According to GGA-PBEsol, Mg3Y3RhSi2 (P-62m) has a ΔH_f of -0.66 eV atom⁻¹.

According to r2SCAN meta-GGA, BaCaCO3F2 (P63/mmc) has a ΔH_f of -3.10 eV atom⁻¹.

According to DFT-LDA, AlNbO4 (P2/c) (remark: doubtful: it includes the strain energy of another functional's geometry) has a ΔH_f of -3.26 eV atom⁻¹.

According to DFT-LDA, Sr2CdC3N6 (C2/m) has a ΔH_f of -0.78 eV atom⁻¹.